## RhCo(101) slab in P4/mmm, 10.5 Å film
PBEsol+SOC results
remark: doubtful: it includes the strain energy of another functional's geometry
specific surface energy: 2.27 J/m2

## RuCrO4(010) slab in Cmmm, 9.6 Å film
r2SCAN+rVV10 results
remark: doubtful
specific surface energy: 1.35 J/m2

## LiAlSe2(010) slab in Pna21, 16.5 Å film
GGA-PBEsol results
specific surface energy: 0.50 J/m2

## rhombohedral BaBiO3(11-20) slab, 6.2 Å film
vdW-DF2 results
remark: doubtful: it includes the strain energy of another functional's geometry
specific surface energy: 0.71 J/m2

## Y5CuGa4(101) slab in P4/mmm, 6.8 Å film
r2SCAN+SOC results
remark: doubtful: it includes the strain energy of another functional's geometry
specific surface energy: 1.29 J/m2

## RuRhAlSi(110) slab in F-43m, 4.2 Å film
PET-MAD-S 1.6 (machine-learned potential) results
specific surface energy: 2.06 J/m2

## LuHOSe(010) slab in P21/m, 7.8 Å film
WC results
remark: doubtful: it includes the strain energy of another functional's geometry
specific surface energy: 0.68 J/m2

## PbO(001) slab in P212121, 13.0 Å film
r2SCAN+rVV10 results
specific surface energy: 0.44 J/m2

## Zr3C2O(010) slab in C2/m, 4.9 Å film
BEEF-vdW results
remark: doubtful: it includes the strain energy of another functional's geometry
specific surface energy: 2.36 J/m2

## Y3PdCu2(110) slab in P4/mmm, 9.7 Å film
WC results
remark: doubtful: it includes the strain energy of another functional's geometry
specific surface energy: 1.16 J/m2

## Ti2Co3Ga(10-10) slab in P-3m1, 10.6 Å film
r2SCAN+rVV10 results
remark: doubtful: it includes the strain energy of another functional's geometry
specific surface energy: 2.94 J/m2

## SrWGaO5(110) slab in C2/c, 10.3 Å film
rMS-RPBEl results
remark: doubtful: it includes the strain energy of another functional's geometry
specific surface energy: 0.63 J/m2

## WRuO4 in Cmmm, (100) surface, 13.5 Å film
GGA-PBEsol results
specific surface energy: 1.41 J/m2

## ordered GeS0.5Se0.25Te0.25(010) slab in P21/m, 9.8 Å film
r²SCAN results
remark: doubtful: it includes the strain energy of another functional's geometry
specific surface energy: 0.16 J/m2

## NbRu3(100) slab in I4/mmm, 5.8 Å film
HSE results
remark: doubtful: it includes the strain energy of another functional's geometry
specific surface energy: 3.06 J/m2

## RbLi2F3(100) slab in I4/mmm, 5.8 Å film
PET-MAD-S 1.6 (machine-learned potential) results
specific surface energy: 0.52 J/m2